Calculated properties

formula & space group & case & theory & remark & result \\
\hline
Hf$_2$Ti$_2$In$_2$AlGa & #25 & (2,2) superlattice & r2SCAN+SOC & - & DOS within ~0.4 eV of E$_F$ 0.677 states/eV per atom \\
LaAuInGa$_2$ & #44 & - & LDA+SOC & - & DOS within ~0.4 eV of E$_F$ 0.328 states/eV per atom \\
BaEuZn$_4$Si$_3$Ge & #38 & (1,1) superlattice & r²SCAN & doubtful & DOS within ~0.4 eV of E$_F$ 0.397 states/eV per atom \\
PdCd$_2$Cu$_2$Au$_2$ & #25 & (1,1) superlattice & TASK & - & DOS within ~0.4 eV of E$_F$ 0.278 states/eV per atom \\
Ti$_2$TaMoGeSi & #6 & (2,2) superlattice & LDA & - & DOS within ~0.4 eV of E$_F$ 0.709 states/eV per atom \\
Ti6MoFe & Pm-3 & - & WC & - & DOS within ~0.4 eV of E$_F$ 1.710 states/eV per atom \\
Ta$_3$Fe & #63 & - & r²SCAN & - & DOS within ~0.4 eV of E$_F$ 0.711 states/eV per atom \\
RaN2 & C2/c & - & LAK & - & DOS within ~0.4 eV of E$_F$ 0.591 states/eV per atom \\
Cr3Sn & Pm-3n & - & r2SCAN-L & - & DOS within ~0.4 eV of E$_F$ 0.981 states/eV per atom \\
CoSn2 & I4/mcm & - & HISS & - & DOS within ~0.4 eV of E$_F$ 0.287 states/eV per atom \\
TaRuSi & P-6m2 & - & r²SCAN & - & DOS within ~0.4 eV of E$_F$ 0.511 states/eV per atom \\
ZrTiMn$_2$Co$_2$ & #115 & (2,2) superlattice & PBEsol & - & DOS within ~0.4 eV of E$_F$ 1.297 states/eV per atom; DOS spin polarization near E$_F$ -6.44 %; shear modulus (VRH average) 68.11 GPa; Hill-averaged Young's modulus 182.9 GPa; maximum local spin moment 0.906 μB; VRH Poisson's ratio 0.343 \\
Ga$_2$SnBi$_2$ & #139 & - & PBEsol & - & DOS within ~0.4 eV of E$_F$ 0.477 states/eV per atom \\
Hf6MnInBi & P-6 & - & WC & - & DOS within ~0.4 eV of E$_F$ 0.954 states/eV per atom \\
WIr2Ga & P4/mmm & - & MS-B86bl & - & DOS within ~0.4 eV of E$_F$ 0.365 states/eV per atom \\
HfTe$_2$ (hafnium ditelluride) & #186 & - & PBEsol & - & DOS within ~0.4 eV of E$_F$ 0.312 states/eV per atom \\
Ta3FeNi & Cmmm & 1 + 1 superlattice & LDA & - & DOS within ~0.4 eV of E$_F$ 1.059 states/eV per atom; DOS spin polarization near E$_F$ -15.57 %; maximum local spin moment 1.334 μB \\
Ca$_4$LaLuGe$_2$N$_2$ & #123 & (1,1) superlattice & BLYP & - & DOS within ~0.4 eV of E$_F$ 0.085 states/eV per atom \\
BaAgS$_2$ & #63 & - & PBEsol & - & DOS within ~0.4 eV of E$_F$ 0.368 states/eV per atom \\
delta-Pd2Al3 & P-3m1 & - & SOGGA & - & DOS within ~0.4 eV of E$_F$ 0.242 states/eV per atom \\
W$_2$CoIr & #51 & (1,1) superlattice & r²SCAN & - & DOS within ~0.4 eV of E$_F$ 0.777 states/eV per atom \\
PdAl & #62 & - & HSE06 & - & DOS within ~0.4 eV of E$_F$ 0.209 states/eV per atom \\
Co$_2$PtPdCuSi & #115 & (4,4) superlattice & r²SCAN & - & DOS within ~0.4 eV of E$_F$ 0.606 states/eV per atom; DOS spin polarization near E$_F$ -38.75 %; maximum local spin moment 2.228 μB \\
MgCdY$_6$Al$_4$ & #123 & (1,1) superlattice & PBEsol & - & DOS within ~0.4 eV of E$_F$ 0.585 states/eV per atom; shear modulus (VRH average) 33.09 GPa; Hill-averaged Young's modulus 84.29 GPa; single-crystal elastic constant C11 81.24 GPa; single-crystal elastic constant C12 49.85 GPa; single-crystal elastic constant C13 55.19 GPa \\